Calculated properties

tetragonal ZrNiSi (I4/mmm); GGA-PBEsol; elastic constant C33: 328.9 GPa; elastic constant C44: 102.6 GPa; Drude plasma energy (mean over directions): 3.890 eV; Drude plasma energy (in the basal plane): 3.164 eV; Drude plasma energy (along c): 5.038 eV; resistivity times mean free path, ρλ (mean over directions): 11.83 10⁻¹⁶ Ω m²
La2InCuSi2 (P-6m2); GGA-PBEsol; elastic constant C33: 97.74 GPa; elastic constant C44: 52.84 GPa; Drude plasma energy (mean over directions): 2.953 eV; Drude plasma energy (in the basal plane): 3.427 eV; resistivity times mean free path, ρλ (mean over directions): 19.51 10⁻¹⁶ Ω m²; resistivity times mean free path, ρλ (in the basal plane): 14.87 10⁻¹⁶ Ω m²
tetragonal HfTi$_{5}$C$_{3}$N$_{3}$ (P4mm); GGA-PBEsol; elastic constant C33: 590.0 GPa; elastic constant C44: 186.8 GPa; Poisson's ratio (Hill average): 0.210; longitudinal speed of sound in a polycrystal: 8.879 km/s; transverse speed of sound in a polycrystal: 5.381 km/s; elastic Debye temperature: 821.0 K
rhombohedral LiInS$_{2}$ (lithium indium sulfide) (R$\bar{3}$m); GGA-PBEsol; elastic constant C33: 80.20 GPa; elastic constant C44: 28.65 GPa; Poisson's ratio (Hill average): 0.227; longitudinal speed of sound in a polycrystal: 4.912 km/s; transverse speed of sound in a polycrystal: 2.920 km/s; elastic Debye temperature: 365.3 K
Ta4W2Ti3 (P-3m1); GGA-PBEsol; elastic constant C33: 275.5 GPa; elastic constant C44: 59.48 GPa; Poisson's ratio (Hill average): 0.362; longitudinal speed of sound in a polycrystal: 4.489 km/s; transverse speed of sound in a polycrystal: 2.088 km/s; elastic Debye temperature: 274.1 K
Na7TaO6 (R3); GGA-PBEsol; elastic constant C33: 102.4 GPa; elastic constant C44: 39.45 GPa; Poisson's ratio (Hill average): 0.408
CaRuCoSi2 (I-4m2); GGA-PBEsol; elastic constant C33: 177.1 GPa; elastic constant C44: 73.16 GPa; Drude plasma energy (mean over directions): 3.916 eV; Drude plasma energy (in the basal plane): 3.652 eV; Drude plasma energy (along c): 4.397 eV; resistivity times mean free path, ρλ (mean over directions): 13.23 10⁻¹⁶ Ω m²
Zr3Ti3Ge2Si (P-62m); GGA-PBEsol; elastic constant C33: 194.5 GPa; elastic constant C44: 104.9 GPa; Poisson's ratio (Hill average): 0.251; longitudinal speed of sound in a polycrystal: 6.407 km/s; transverse speed of sound in a polycrystal: 3.696 km/s; elastic Debye temperature: 470.7 K
hexagonal Ta$_{4}$ZnC$_{2}$S (P$\bar{6}$m2); GGA-PBEsol; elastic constant C33: 290.8 GPa; elastic constant C44: 133.3 GPa; Poisson's ratio (Hill average): 0.259; longitudinal speed of sound in a polycrystal: 5.304 km/s; transverse speed of sound in a polycrystal: 3.025 km/s; elastic Debye temperature: 419.1 K
tetragonal Li$_{5}$AuO$_{2}$Te (P4/mmm); GGA-PBEsol; elastic constant C33: 85.47 GPa; elastic constant C44: 9.62 GPa; Poisson's ratio (Hill average): 0.331; longitudinal speed of sound in a polycrystal: 3.851 km/s; transverse speed of sound in a polycrystal: 1.935 km/s; elastic Debye temperature: 262.1 K
tetragonal Ba$_{3}$Ti$_{2}$O$_{6}$ (I4/mmm); r²SCAN; elastic constant C33: 141.5 GPa; elastic constant C44: 45.25 GPa; Poisson's ratio (Hill average): 0.266; longitudinal speed of sound in a polycrystal: 5.651 km/s; transverse speed of sound in a polycrystal: 3.191 km/s; elastic Debye temperature: 422.0 K
trigonal AlGa$_{3}$Se$_{4}$F$_{4}$ (P3m1); HSE06+D3(BJ); elastic constant C33: 36.22 GPa; elastic constant C44: 11.37 GPa; Poisson's ratio (Hill average): 0.262